Calculated properties

SiO* → O* + Si* on O-precovered Mo(110) (10.7 O atoms/nm²), A = 1.12 nm² by harmonic transition-state theory on RPBE//rev-vdW-DF2 (remark: the layer has a lower arrangement that the search missed; the saddle has no imaginary mode on a rigid slab; the layer rearranges into a higher form than its reference, and a lower one may exist) → log10 of the forward rate constant in s⁻¹ at 200 °C 4.0, log10 of the forward rate constant in s⁻¹ at 300 °C 5.5, log10 of the forward rate constant in s⁻¹ at 400 °C 6.6, log10 of the reverse rate coefficient in s⁻¹ per surface site at 300 °C, for unit coverages of the reacting species 2.6
elementary step CH2NC(CH3)NC* + * → CHNC(CH3)NC* + H* on Ru(10-15) by harmonic transition-state theory on optB88-vdW//rev-vdW-DF2 (remark: the same calculation in rev-vdW-DF2 missed its lab check on barriers) → log10 of the forward rate constant in s⁻¹ at 200 °C 7.3, log10 of the forward rate constant in s⁻¹ at 300 °C 8.4, log10 of the forward rate constant in s⁻¹ at 400 °C 9.2, log10 of the reverse rate coefficient in s⁻¹ per surface site at 300 °C, for unit coverages of the reacting species 7.1